tetragonal TaNbSe [P4mm], keeping the TaNbS lattice
functional: vdW-DF3-opt1
calculated electronic band gap: 0.0 eV

VSn3S2Se6 [P2/m]
functional: PBEsol+DMFT
largest persistent d-electron local moment in the paramagnet: 1.243 μB
maximum instantaneous local moment of a d shell: 2.058 μB
quasiparticle mass enhancement: 1.971

hexagonal PtAg$_{15}$ [P$\bar{6}$m2]
functional: r2SCAN+SOC
volume per atom: 17 A^3/atom

orthorhombic Mn$_{2}$FePb$_{3}$ [Cmmm]
functional: r²SCAN
remark: doubtful
formation energy per atom: 0.2 eV per atom

monoclinic Si$_{7}$C$_{3}$ [Cm]
functional: PET-OMAD-S (machine-learned potential)
Hill shear modulus: 72.00 GPa
Hill-averaged Young's modulus: 182.8 GPa
polycrystalline Poisson's ratio ν (Hill average): 0.269
H$_{V}$ (empirical estimate): 10.87 GPa
polycrystalline longitudinal sound velocity: 9.010 km s⁻¹
transverse acoustic velocity v$_{T}$ in polycrystalline form: 5.062 km s⁻¹

Mg2Zn3STe4 [R3m]
functional: HSE
calculated minimum vertical band gap: 1.618 eV

monoclinic Ba$_{3}$MoS$_{6}$ [C2/m]
functional: TASK
remark: doubtful
orientationally averaged effective hole mass (harmonic average): 0.966 m_e

tetragonal NaBaCdSb [P4/nmm]
functional: WC
density of electronic states g(E) within roughly 0.4 eV on either side of the Fermi level: 0.451 states/eV per atom

rhombohedral Cu$_{5}$HF$_{4}$ [R$\bar{3}$m]
functional: RPA@r2SCAN
formation energy per atom: -0.8 eV per atom

monoclinic Ag$_{5}$SbSe$_{4}$ [C2/m]
functional: GGA-PBEsol
formation energy per atom: 0.0 eV per atom

orthorhombic ordered In$_{0.4}$Ga$_{0.6}$As [Imm2], ε$_{biax}$ = +3% in the (001) plane, all other strains zero
functional: MACE-MPA-0 (machine-learned potential)
E(ε) − E(0): 16.19 meV atom⁻¹
mean in-plane stress σ$_{∥}$ (positive = tensile): 3.114 GPa

hexagonal Ge2Bi2Te5 [P-3m1], -2.4% biaxial strain in the (0001) plane, other dimensions held
functional: r2SCAN+rVV10
average nearest-neighbor distance ⟨d$_{NN}$⟩: 2.977 angstrom
shortest Bi–X distance (X in the first shell): 3.020 angstrom
longest center-to-vertex distance in the Bi coordination polyhedron: 3.233 angstrom